Crystal; System; Method; Hirshfeld charge on the W atom [e]; Least positive Hirshfeld charge on one trifluorophosphine ligand [e]; Most positive Hirshfeld charge on one trifluorophosphine ligand [e]; Hirshfeld spin population on the W atom; Lowest Hirshfeld spin population on one trifluorophosphine ligand; Highest Hirshfeld spin population on one trifluorophosphine ligand
gaseous W(PF3)4⁻; doublet, anion of: tetrakis(trifluorophosphine)tungsten; ωB97X-D3(BJ); -0.24; -0.21; -0.17; 0.59; 0.01; 0.20